When Cu on Ti's site in rutile TiO2 in P42/mnm (charge 0, spin 3/2, about C1 symmetry, nucleus: Ti with 6 O at 1.81 to 2.14 Å, 3.06 Å from the atom with the most spin) is calculated with DD-PBE0 on HSE06 geometries (remark: not checked against measurements; a lower, rearranged state exists; the sign means little, as η is near 1), the quadrupole coupling eQVzz/h of ⁴⁷Ti is -22.5 MHz.